## La3Ir2 (R-3)
BLYP results
near-Fermi-level density of states (DOS, window half-width ≈ 0.4 eV): 0.846 states/eV per atom

## orthorhombic Mo3NbSe8 (Pmm2), -3% [001] uniaxial strain
r2SCAN+D3(BJ) results
near-Fermi-level density of states (DOS, window half-width ≈ 0.4 eV): 0.262 states/eV per atom
strain energy: 9.925 meV/atom
uniaxial stress (tension positive): -5.121 GPa

## trigonal ordered Ta0.5Nb0.5Co2 (P-3m1)
DFT-PBE results
near-Fermi-level density of states (DOS, window half-width ≈ 0.4 eV): 1.472 states/eV per atom
degree of spin polarisation around EF: -9.06 %
maximum local spin moment: 0.805 μB

## monoclinic AlCu3Ni2 (Pm), ε_biax = -1.2% in the (001) plane
DFT (LDA) results
near-Fermi-level density of states (DOS, window half-width ≈ 0.4 eV): 0.731 states/eV per atom
degree of spin polarisation around EF: -28.67 %
maximum local spin moment: 0.375 μB

## cubic MoCsF3 (Pm-3m), constrained to the CsMnF3 lattice
DFT-PBEsol results
remark: doubtful
near-Fermi-level density of states (DOS, window half-width ≈ 0.4 eV): 0.758 states/eV per atom

## InB5N4P2 (Amm2)
r2SCAN+rVV10 results
near-Fermi-level density of states (DOS, window half-width ≈ 0.4 eV): 0.119 states/eV per atom

## monoclinic Hf3CN2 (C2/m), C2/m ordered phase, 44% dissimilar pairs
DFT-PBEsol results
near-Fermi-level density of states (DOS, window half-width ≈ 0.4 eV): 0.246 states/eV per atom
relative energy taking the C2/m atomic ordering with 50% unlike-species pairs as zero: -0.574 meV/atom

## hexagonal TaMo2WSe8 (P-6m2)
PBE+D3(BJ) results
remark: doubtful
near-Fermi-level density of states (DOS, window half-width ≈ 0.4 eV): 0.200 states/eV per atom

## tetragonal V5B2Si (I4/mcm), (100)-plane biaxial strain: +1.6%, cell clamped out of plane
DFT (LDA) results
near-Fermi-level density of states (DOS, window half-width ≈ 0.4 eV): 0.508 states/eV per atom

## trigonal RuMo7N8 (P-3m1)
revPBE results
near-Fermi-level density of states (DOS, window half-width ≈ 0.4 eV): 0.487 states/eV per atom

## monoclinic CSi3 (P21/m)
optB88-vdW results
near-Fermi-level density of states (DOS, window half-width ≈ 0.4 eV): 0.165 states/eV per atom

## Ta6NbC7 (Immm)
r2SCAN+rVV10 results
near-Fermi-level density of states (DOS, window half-width ≈ 0.4 eV): 0.305 states/eV per atom